First-principles data

Task: estimate the hybrid DFT (HSE06) result for CaHOBr (space group P63mc).
Answer: min. optical phonon freq. at Γ (imag. as negative) 46.87 1/cm

Q: What does DFT (LDA) give for GaMn2Ti (space group Fm-3m)?
A: The volume per atom is 12 Å^3/atom.